We ran HSE on O<sub>P</sub> in CdSnSbP [No. 9] and found that its transition level above valence band (+1/-1) is 0.41 eV and its transition level below conduction band (+1/-1) is 0.18 eV.
We ran r²SCAN + spin-orbit coupling on Sc<sub>2</sub>FeAl [No. 123] and found that its magnetic anisotropy constant is -0.23 MJ/m³ and its magnetic anisotropy energy is -0.10 meV per magnetic atom.
When monolayer Bi2Se3 on Sb(0001) is calculated with r²SCAN+rVV10 with HSE06 band edges (remark: this method failed a lab check: a barrier's change between two contacts, against spectra), the electron barrier is -0.856 eV and the hole barrier is 1.628 eV.
When an In<sub>0.0625</sub>Al<sub>0.9375</sub>N/In<sub>0.1875</sub>Ga<sub>0.8125</sub>N heterostructure on GaN(0001) is calculated with HSE06 + spin-orbit coupling (remark: this method failed a lab check: barrier for holes), the hole barrier from the first layer into the second is -0.703 eV.
We ran r²SCAN with HSE06 band edges on O<sub>i</sub> in Ca<sub>2</sub>HfO<sub>4</sub> [No. 55] (remark: further charges may be stable) and found that its transition level above valence band (0/-2) is 2.23 eV and its transition level below conduction band (0/-2) is 3.23 eV.
We ran HSE06 + spin-orbit coupling on electrons in sulvanite Cu<sub>3</sub>VS<sub>4</sub> [No. 215] and found that its Seebeck coefficient at 300 K (doping 1e+18 per cm³) is -674 μV/K, its Seebeck coefficient at 300 K (doping 1e+19 per cm³) is -476 μV/K, its Seebeck coefficient at 300 K (doping 1e+20 per cm³) is -282 μV/K and its Seebeck coefficient at 300 K (doping 1e+21 per cm³) is -112 μV/K.
We ran HSE on Pd<sub>Hf</sub> in HfO<sub>2</sub> glass (remark: this method failed its lab check; a learned potential made the glass) and found that its standard deviation over sites of the transition level above valence band (-1/-2) is 0.36 eV, its standard deviation over sites of the transition level above valence band (-2/-3) is 0.42 eV and its standard deviation over sites of the transition level above valence band (-3/-4) is 0.47 eV.
When Mg3Ir5Si2 [P4/mbm] is calculated with r²SCAN, the field gradient's asymmetry (Si) is 0.86.
When Mo7Mn [R-3m] is calculated with r²SCAN + spin-orbit coupling, the orbital moments (spins along c, Mn) is 0.031 μB and the orbital moments (spins along a, Mn) is 0.019 μB.
When Tl₃Bi₃UTe₈ [#166] is calculated with r²SCAN+rVV10, the computed band gap is 0.72 eV.
When Ca<sub>2</sub>AuAl<sub>7</sub> [No. 115] is calculated with r²SCAN, the quadrupole coupling size (Au) is 141 MHz and the highest NQR line (Au) is 70.6 MHz.
When MnRu<sub>3</sub> [No. 59] is calculated with r²SCAN + spin-orbit coupling, the magnetic anisotropy constant is 0.51 MJ/m³ and the magnetic anisotropy energy is 0.17 meV per magnetic atom.
When Cu migration by the vacancy mechanism in Cu3PO4 [P-3m1] (charge: 1, path: the easiest) is calculated with r²SCAN on a learned potential's paths, the migration barrier is 0.29 eV.
We ran r²SCAN + spin-orbit coupling on Rb₃MnH₅ [#140] and found that its magnetic anisotropy constant is 0.0006 MJ/m³ and its magnetic anisotropy energy is 0.0007 meV per magnetic atom.
When Ba3Ir2Ga4 [C2/m] is calculated with r²SCAN, the field gradient Vzz (Ir) is 12.2 ×10²¹ V/m², the field gradient's asymmetry (Ir) is 0.66, the quadrupole coupling size (Ir) is 241 MHz and the highest NQR line (Ir) is 129 MHz.
We ran r²SCAN+rVV10 on P63/mmc CuS(0001) on P21/c BaO2H2(001) (remark: this method failed a lab check: work of separation) and found that its work of separation is 0.60 J/m².
We ran r²SCAN + spin-orbit coupling on holes in Bi<sub>2</sub>Ge<sub>3</sub>S<sub>6</sub> [No. 12] (remark: The undoped crystal's own electrons and holes change the coefficient by 10 μV/K or more up to 10¹⁸ per cm³ at 300 K, up to 10¹⁹ at 600 K and up to 10²⁰ at 900 K, and the second set's often at heavier doping and lower temperature too. Those values, of which some even have their sign reversed, hang on the gap, and on giving electrons and holes the same relaxation time. r2SCAN usually makes a gap too narrow. HSE06 gives these bands a gap of 0.38 eV) and found that its highest power factor over relaxation time (300 K) is 6.3 ×10¹⁰ W/(m K² s), its highest power factor over relaxation time (600 K) is 11 ×10¹⁰ W/(m K² s) and its highest power factor over relaxation time (900 K) is 14 ×10¹⁰ W/(m K² s).
When holes in Cd<sub>4</sub>ZnO<sub>5</sub> [No. 160] is calculated with HSE06 + spin-orbit coupling, the Seebeck coefficient at 600 K (doping 1e+18 per cm³) is 726 μV/K, the Seebeck coefficient at 600 K (doping 1e+19 per cm³) is 528 μV/K, the Seebeck coefficient at 600 K (doping 1e+20 per cm³) is 332 μV/K and the Seebeck coefficient at 600 K (doping 1e+21 per cm³) is 158 μV/K.
We ran GW (G0W0@HSE06) on Cu<sub>2</sub>MgSnTe<sub>4</sub> [No. 82] and found that its computed least direct gap is 1.04 eV, its computed band gap with spin-orbit coupling is 0.84 eV and its computed least direct gap with spin-orbit coupling is 0.87 eV.
We ran r²SCAN + spin-orbit coupling on Nb<sub>3</sub>Fe<sub>5</sub>Co<sub>3</sub>Al [No. 156] and found that its orbital moments (spins along c, Al) is -0.002 μB and its orbital moments (spins along a, Al) is -0.004 μB.
We ran r²SCAN on a PdTe<sub>2</sub>/GaSb(110) stack and found that its interface energy is 0.38 J/m².
When MnRh<sub>2</sub>IrO<sub>8</sub> [No. 65] is calculated with r²SCAN+U, the field gradient Vzz (Ir) is -19.8 ×10²¹ V/m², the field gradient's asymmetry (Ir) is 0.68, the quadrupole coupling size (Ir) is 390 MHz and the highest NQR line (Ir) is 210 MHz.
When Pt5Ge [C2/m] is calculated with r²SCAN, the least unscreened plasma energy over polarisations is 2.92 eV.
We ran r²SCAN on the 197Au Mössbauer spectrum of CaAgAu<sub>2</sub>Ga<sub>2</sub> [No. 164] and found that its quadrupole splitting (Au) is 1.69 mm/s, its field gradient Vzz (Au) is 15.9 ×10²¹ V/m² and its field gradient's asymmetry (Au) is 0.00.
We ran r²SCAN on Na3CeNp2N6 [C2/m] and found that its energy above hull is 6 meV/atom.
We ran r²SCAN with HSE06 band edges on Al<sub>Ge</sub> in BaGeTeO<sub>6</sub> [No. 188] (in the growth that favours it most) (remark: further charges may be stable) and found that its formation energy with Fermi level in mid gap is 0.48 eV.
When Ti<sub>3</sub>Co<sub>2</sub>Ir [No. 123] is calculated with r²SCAN + spin-orbit coupling, the orbital moments (spins along a, Ir) is 0.009 μB.
When W<sub>Nb</sub> in Sr<sub>4</sub>AlNbO<sub>8</sub> [No. 14] is calculated with HSE, the transition level below conduction band (0/-1) is 0.54 eV.
When Ti<sub>3</sub>RhPd<sub>2</sub> [No. 47] is calculated with r²SCAN, the site moments (Rh) is -0.05 μB.
We ran r²SCAN+rVV10 on Sr<sub>6</sub>IrZn [No. 12] and found that its field gradient Vzz (Ir) is 1.59 ×10²¹ V/m², its field gradient's asymmetry (Ir) is 0.64, its quadrupole coupling size (Ir) is 31.4 MHz and its highest NQR line (Ir) is 16.7 MHz.
When CsCrF<sub>3</sub> [No. 140] is calculated with r²SCAN + spin-orbit coupling, the orbital moments (spins along c, Cr) is -0.011 μB.
We ran r²SCAN on Y<sub>3</sub>MgAgAu<sub>2</sub>Al<sub>2</sub> [No. 38] and found that its field gradient Vzz (Au) is 23.9 ×10²¹ V/m² and its field gradient's asymmetry (Au) is 0.27.